Calculated properties

r²SCAN+rVV10 gives the band of the Si-O stretch of OH bonded to Si (mixed with the bend of OH bonded to Si; motion of the slab's own bonds; the lower in wavenumber of 2 such; one mode per cell) at the reacting site after the step Zr-O-H* + HfCl4 → Zr-O-HfCl3* + HCl (earlier: ZrCl4 binds at O-H and loses Cl as HCl, then H2O replaces the grafted group's Cl with OH, releasing HCl (three times)) on OH-terminated α-cristobalite SiO2(101) with 4.9 single Si-OH groups per nm² (computational cell 1.6 nm² in area) (remark: such values missed their lab check in r2SCAN+rVV10; the product may have lower forms) a harmonic vibrational wavenumber ν̃ of 911 cm-1.